Calculated properties

Compound	Space group	Case	Method	Remark	ΔE_sub [eV]
Ga5P2As2Sb	C2	Si substituting for Ga (next to 2 As and 2 P), 1 in 15	HSE	doubtful: it includes the strain energy of another functional's geometry	2.01
ZrS	P4/nmm, #129	Br-on-S substitution, substituted fraction x = 1/16	TM	doubtful: it includes the strain energy of another functional's geometry	2.10